Simulation summary

- TiHfZr2 (P4/mmm): r2SCAN resistivity times mean free path, ρλ (in the basal plane) 6.537 10⁻¹⁶ Ω m², resistivity times mean free path, ρλ (along c) 6.451 10⁻¹⁶ Ω m²
- TiW2Ga (P4/mmm): r2SCAN resistivity times mean free path, ρλ (in the basal plane) 10.83 10⁻¹⁶ Ω m², resistivity times mean free path, ρλ (along c) 12.60 10⁻¹⁶ Ω m²
- Sc2SiSe (P4/mmm): PBEsol resistivity times mean free path, ρλ (in the basal plane) 26.73 10⁻¹⁶ Ω m², resistivity times mean free path, ρλ (along c) 27.59 10⁻¹⁶ Ω m²
- La2RhAuC (P4/mmm): PBEsol resistivity times mean free path, ρλ (in the basal plane) 16.80 10⁻¹⁶ Ω m², resistivity times mean free path, ρλ (along c) 13.65 10⁻¹⁶ Ω m², Poisson's ratio (Hill average) 0.328, longitudinal speed of sound in a polycrystal 4.163 km/s, transverse speed of sound in a polycrystal 2.108 km/s, elastic Debye temperature 253.3 K
- Si3C (P3m1), external pressure of 20 GPa: PBEsol resistivity times mean free path, ρλ (in the basal plane) 7.539 10⁻¹⁶ Ω m², resistivity times mean free path, ρλ (along c) 8.431 10⁻¹⁶ Ω m²
- NiSi2 (nickel disilicide) (Fm-3m), under biaxial strain of +3.6% in the (111) plane: PBEsol resistivity times mean free path, ρλ (in the basal plane) 10.57 10⁻¹⁶ Ω m², resistivity times mean free path, ρλ (along c) 14.15 10⁻¹⁶ Ω m², energy relative to the unstrained cell 27.56 meV/atom, mean in-plane stress, positive in tension 9.369 GPa
- La2Si2Te (R-3m): PBEsol resistivity times mean free path, ρλ (in the basal plane) 12.90 10⁻¹⁶ Ω m², resistivity times mean free path, ρλ (along c) 168.1 10⁻¹⁶ Ω m², Poisson's ratio (Hill average) 0.310, longitudinal speed of sound in a polycrystal 4.341 km/s, transverse speed of sound in a polycrystal 2.276 km/s, elastic Debye temperature 257.6 K
- SiZrCN (R3m): PBEsol resistivity times mean free path, ρλ (in the basal plane) 10.98 10⁻¹⁶ Ω m², resistivity times mean free path, ρλ (along c) 11.58 10⁻¹⁶ Ω m²
- Zr2CO (R-3m), ε_[0001] = +0.5%, uniaxial: PBEsol resistivity times mean free path, ρλ (in the basal plane) 9.017 10⁻¹⁶ Ω m², resistivity times mean free path, ρλ (along c) 23.77 10⁻¹⁶ Ω m², energy relative to the unstrained cell 0.207 meV/atom, uniaxial stress, positive in tension 1.194 GPa
- Ca2CuN2 (I4/mmm): PBEsol resistivity times mean free path, ρλ (in the basal plane) 17.17 10⁻¹⁶ Ω m², resistivity times mean free path, ρλ (along c) 18.38 10⁻¹⁶ Ω m², Poisson's ratio (Hill average) 0.275, longitudinal speed of sound in a polycrystal 6.415 km/s, transverse speed of sound in a polycrystal 3.574 km/s, elastic Debye temperature 480.7 K
- MoRuSi (I4mm): r2SCAN+D3(BJ)-ATM resistivity times mean free path, ρλ (in the basal plane) 8.543 10⁻¹⁶ Ω m², resistivity times mean free path, ρλ (along c) 18.13 10⁻¹⁶ Ω m²
- HfPtAgCu (I-4m2), constrained to the HfPtPdCu lattice: PBEsol resistivity times mean free path, ρλ (in the basal plane) 16.53 10⁻¹⁶ Ω m², resistivity times mean free path, ρλ (along c) 37.05 10⁻¹⁶ Ω m²
- TaNiSi (F-43m), under biaxial strain of -2% in the (001) plane: PBEsol resistivity times mean free path, ρλ (in the basal plane) 8.851 10⁻¹⁶ Ω m², resistivity times mean free path, ρλ (along c) 9.974 10⁻¹⁶ Ω m², energy relative to the unstrained cell 11.48 meV/atom, mean in-plane stress, positive in tension -6.401 GPa
- ZrNbC2 (R-3m): PBEsol resistivity times mean free path, ρλ (in the basal plane) 11.39 10⁻¹⁶ Ω m², resistivity times mean free path, ρλ (along c) 10.10 10⁻¹⁶ Ω m²
- SrIrSn (P4/nmm): PBEsol resistivity times mean free path, ρλ (in the basal plane) 19.66 10⁻¹⁶ Ω m², resistivity times mean free path, ρλ (along c) 24.35 10⁻¹⁶ Ω m², Poisson's ratio (Hill average) 0.261, longitudinal speed of sound in a polycrystal 3.437 km/s, transverse speed of sound in a polycrystal 1.953 km/s, elastic Debye temperature 221.5 K
- MoPt3 (P4/mmm): r2SCAN resistivity times mean free path, ρλ (in the basal plane) 5.336 10⁻¹⁶ Ω m², resistivity times mean free path, ρλ (along c) 11.33 10⁻¹⁶ Ω m²